Calculated properties

Pt$_{2}$Cu$_{3}$ intermetallic (space group C2/m, monoclinic) | EAM (force field) | arithmetic mean of the Voigt and Reuss shear moduli: 46.08 GPa | E$_{Hill}$: 127.0 GPa | Poisson's ratio from the Hill-averaged bulk and shear moduli: 0.378 | v$_{L}$ (polycrystal): 3.878 km s⁻¹ | speed of sound (shear waves, polycrystal): 1.719 km s⁻¹ | θ$_{D}$ from elastic constants: 249.8 K